With DD-PBE0 on HSE06 geometries, we obtain for a N–Zn defect pair (N_{O}–Zn_{In}) in cubic indium oxide (charge +2, spin 1, on the In site with 6 O at a mean 2.19 Å, about C1 symmetry, nucleus: In with 5 O at 2.09 to 2.18 Å, 2.68 Å from the atom with the most spin) a quadrupole coupling eQVzz/h of ¹¹⁵In of 301 MHz and a net spin on the atom (in its Voronoi cell) of 0.015 electrons.